Computed values

| compound | space group | method | shear modulus [GPa] | Young's modulus E [GPa] | lateral contraction ratio ν | ρ_calc [g cm⁻³] | bulk modulus B [GPa] | Ranganathan–Ostoja-Starzewski anisotropy index |
|---|---|---|---|---|---|---|---|---|
| Y2NiCu3Ge4 | P-4m2 | DFT-r2SCAN | 34.3 | 93.5 | 0.36 | 7.20 | 112 | 0.29 |
| La4Ag3 | I4/mmm | DFT-r2SCAN | 17.6 | 45.5 | 0.29 | 7.03 | 37.0 | 0.64 |
| BeCdGe2As4 | I-4 | DFT-r2SCAN | 41.5 | 104 | 0.25 | 5.24 | 68.0 | 0.43 |
| YMgPt4 | F-43m | DFT-r2SCAN | 68.5 | 182 | 0.33 | 13.8 | 177 | 0.21 |
| YFeC | P4_2/mmc | DFT-r2SCAN | 62.8 | 160 | 0.27 | 5.43 | 117 | 1.2 |
| ErMn12 | I-4m2 | DFT-r2SCAN | 62.1 | 143 | 0.15 | 6.69 | 67.6 | 0.30 |
| Y2PdPt3Al2 | P3m1 | DFT-r2SCAN | 47.1 | 126 | 0.34 | 10.3 | 129 | 0.09 |
| Sr2GaSnP | P21/m | r2SCAN+rVV10 | 23.3 | 57.9 | 0.24 | 4.34 | 36.2 | 0.52 |